hybrid DFT (HSE06) run on Si3C2Ge (P-4m2), neutral F interstitial, 48-atom cell finished: density of states within about 0.4 eV of the Fermi level = 0.130 states/eV per atom